First-principles data

We ran DFT-r2SCAN on Cu2HfO5 (space group P1) (remark: the magnetic order is undecided) and found that its net moment is 0.1 μB per atom.

We ran DFT-r2SCAN on orthorhombic WBC (space group Pnma, no. 62) and found that its net moment is 0.0 μB per atom.

When rhombohedral CrAuAl₂ (space group R3m, no. 160) is calculated with DFT-r2SCAN, the net moment is 0.0 μB per atom.

When monoclinic B₂O₃ (space group C2, no. 5) is calculated with r²SCAN+rVV10, the net moment is 0.0 μB per atom.